With PBE0-D3(BJ), we obtain for the gas-phase reaction MnBr3 → MnBr2 + Br an initial-state Mn-Br bond length for the ligand that is lost of 2.289 Å, a Wiberg-Mayer bond order to the leaving group (total) of 0.71, a relaxed bond force constant k_relaxed for the bond that dissociates of 192 N/m, a q_Bader(LG), reactant (LG = leaving group) of -0.48 e and an unrelaxed electronic dissociation energy of 206 kJ mol⁻¹.